Computed values

Within r2SCAN ΔSCF, an In atom (with a share of the trapped electrons; neighbours O at 2.07, 2.26, 2.37 and 2.56 Å; nearest metal In at 2.82 Å; 3.34 Å from the defect) at interstitial H (charge -1; as a hydroxyl; nearest metals In at 2.6 Å, Ga at 2.7 Å, In at 2.8 Å, Ga at 2.8 Å and In at 2.8 Å) in amorphous In-Ga-Zn oxide (In:Ga:Zn = 2:2:1) (remark: not checked against measurements; a learned potential made the glass; metals trap two of the electrons, and in HSE06 such forms are almost never as stable as charge +1; includes a lasting rearrangement of the glass; without the cell's charged background, about 0.2 eV higher per unit of positive charge) is found to have a ΔE_B(In 3d) with respect to the pristine-film In average of -0.46 eV.
Sb substituting for Hf in zircon-type hafnium orthosilicate (charge 0, spin 1/2, about D2d symmetry, nucleus: Hf with 8 O at 2.11 to 2.27 Å, 3.63 Å from the atom with the most spin, mean of 4 alike) was studied in r2SCAN on HSE06 geometries (remark: this charge is never the stable one; the isotropic part lacks core polarization), where its ¹⁷⁷Hf isotropic hyperfine parameter a_iso equals -3.07 MHz and its ¹⁷⁷Hf dipolar HFC A_dip (A∥ = A_iso + 2A_dip) equals -0.10 MHz.
Ni thermal ALD on Ni(111) with NiCl2 as the precursor and H2 as the co-reactant (doses: 10 Pa for 2 s then 100 Pa for 10 s, with 5 s purges) was studied in a mean-field microkinetic model on RPBE//rev-vdW-DF2 (worse than guessing on published processes) (remark: this model missed its lab check; growth may be false or begin too cold, as the functionals may put it too far downhill), where its lower bound of the atomic layer deposition temperature window, scanned over 50–400 °C equals 50 °C and its high-temperature end of the ALD window for a scan from 50 to 400 °C equals 400 °C.
Within r2SCAN molecular dynamics, the recoil ejection of AlF2 from the surface of reconstructed F-terminated amorphous Al2O3 (E_kick = 22.45 eV away from the surface along its normal, on AlF2 as a whole incl. bridging ligands, single run, 4 Al-O and 2 F-Al anchoring bonds, Al 2.99 Å below the topmost atom, 1.11 nm² cell, 0 K) (remark: a learned potential made the glass) is found to have a kinetic energy of the AlF2 centre-of-mass motion normal to the surface after 6.69 fs of 20.40 eV, a kinetic energy of the AlF2 centre-of-mass motion normal to the surface after 13.68 fs of 16.97 eV, a kinetic energy of the AlF2 centre-of-mass motion normal to the surface after 20.86 fs of 14.13 eV, a kinetic energy of the AlF2 centre-of-mass motion normal to the surface after 29.38 fs of 11.85 eV, a kinetic energy of the AlF2 centre-of-mass motion normal to the surface after 37.49 fs of 10.33 eV and a kinetic energy of the AlF2 centre-of-mass motion normal to the surface after 47.6 fs of 8.68 eV.
The reaction Ge-O + CH3OH → Ge-OCH3 + H-O of one molecule with one Ge-O bond in amorphous-phase GeO2 (at the TS of a reactive Ge–O bond of 1.77 Å, one chosen for a low product, attacked Ge bound to 4 O, leaving O bound to 2 Ge, angle 111° to the bond) was studied in r2SCAN+rVV10 (remark: a learned potential made the glass; other bonds change too; the attacked bond doesn't fully break), where its imaginary-mode wavenumber with the rest of the host held rigid equals 1136 cm⁻¹, its Ge–O distance (attacked atom to leaving atom) equals 1.89 angstrom, its distance between the attacked Ge and the O of the molecule equals 1.88 angstrom, its O–H distance (O from the molecule, H the transferred atom) equals 1.23 angstrom and its leaving O–transferred H separation equals 1.23 angstrom.
Within rev-vdW-DF2, Si2H6_ads + Cl_ads → SiH3SiH2_ads + HCl_ads on the Si-terminated tetragonal MoSi2(112) surface pre-covered by 8.1 chlorine atoms per square nanometre (supercell area of 1.24 nm²) (remark: the layer has a lower arrangement that the search missed; the barrier may be too high, as the path starts above the reactants' lowest state; the surface itself rearranges; the layer rearranges into a higher form than its reference, and a lower one may exist; may include a further rebuilding of the surface) is found to have a d_TS(Si-H), breaking bond of 1.78 angstrom, a transition-state H–Cl distance for the bond being formed of 1.62 angstrom, a ν_imag of the transition state (magnitude, slab frozen) of 732 cm⁻¹, a net charge on the adsorbate at the saddle point (Bader partitioning) of -0.21 e and a ZPVE correction to the forward barrier height of -0.10 eV.
Within optB88-vdW on rev-vdW-DF2 geometries, an ordered monolayer of the aminosilane C15H36N2Si (O-H* + R-SiMe2(NMe2) → O-SiMe2R* + HNMe2, R = 11-aminoundecyl) on hydroxylated α-quartz SiO2(0001) (9.7 geminal silanols/nm²) (packing density 3.25 molecules/nm², 2 per supercell) (remark: this kind of calculation missed its lab check; such changes were mostly too negative) is found to have a Φ_coated − Φ_uncoated (step in E_vac at zero band bending) of -0.93 eV.
An O atom (bonded to 2 In and 2 Ga; to 2 In and 1 Ga without the defect; 3.41 Å from the defect) at interstitial H (charge -1; as a hydroxyl; nearest metals In at 2.5 Å, In at 2.5 Å, In at 2.5 Å, Ga at 2.9 Å and Ga at 3.1 Å) in amorphous InGaO_x (In/Ga = 1/2) was studied in HSE06 on r2SCAN geometries (remark: such values missed their lab check; a learned potential made the glass; metals trap two of the electrons, and in HSE06 such forms are almost never as stable as charge +1; includes a lasting rearrangement of the glass), where its ¹⁷O QCC (C_Q) equals 1.78 MHz.
Within r2SCAN with HSE06 band edges, the Mo interstitial in cubic scandium(III) oxide (remark: a lower state may be missing) is found to have a ZPL (h⁺ capture at q = +1) of 2.87 eV, a relaxation energy for hole capture in charge state +1 of 0.79 eV, a mean energy of the phonons coupled to hole capture by a centre of charge +1 of 71 meV, a lower limit on the Huang–Rhys factor for hole capture by a center of charge +1 of 11.2, a classical energy barrier for hole capture by multiphonon emission at charge +1 of 1.37 eV and a full width at half maximum of the emission band at 300 K for hole capture at charge +1 of 0.59 eV.
The Mg–W complex (Mg_{Hf}–W_{Hf}) in ordered Hf0.5Zr0.5O2 (Pc, no. 7) (polar orthorhombic phase, Hf and Zr in alternate (001) planes, charge -1, spin 1/2, about C1 symmetry, nucleus: O with 1 W at 1.92 Å and 2 Zr at 2.11 to 2.19 Å, 1.92 Å from the atom with the most spin) was studied in DD-PBE0 on HSE06 geometries, where its isotropic ¹⁷O hyperfine constant A_iso equals 2.64 MHz, its axial component of the ¹⁷O hyperfine tensor, (A∥ − A_iso)/2 equals -4.27 MHz and its site spin magnetisation (Voronoi-cell integration) equals 0.021 electrons.
The reaction Si-H* + SiH3Me → Si-SiH2Me* + H2 (ligand exchange on a hydrogen-ended surface) on 2×1-reconstructed Si(100) surface with each dimer atom capped by a single hydrogen atom (cell area 1.18 nm²) was studied in r2SCAN+rVV10 (remark: not checked against measurements; a state may be no true minimum), where its reaction energy from isolated reactants to adsorbed products (before desorption) equals -0.24 eV and its ΔE_des (gaseous product) equals 0.04 eV.
An O atom (bonded to 1 In and 2 Ga; 3.01 Å from the defect) at an O vacancy (charge +2; the missing O was bonded to 4 In; nearest metals In at 2.2 Å, In at 2.4 Å, In at 2.6 Å, Ga at 2.7 Å and In at 2.8 Å) in amorphous phase of In-Ga-Zn-O with 2:3:1 cation stoichiometry was studied in DFT (r2SCAN) (remark: not checked against measurements; a learned potential made the glass; without the cell's charged background, about 0.2 eV higher per unit of positive charge; with the core hole its sign may differ), where its initial-state ΔBE(O 1s) vs. the O mean in the defect-free film equals 0.41 eV and its initial-state O 1s core-level shift (CLS) from the same atom's binding energy in the pristine structure equals 0.10 eV.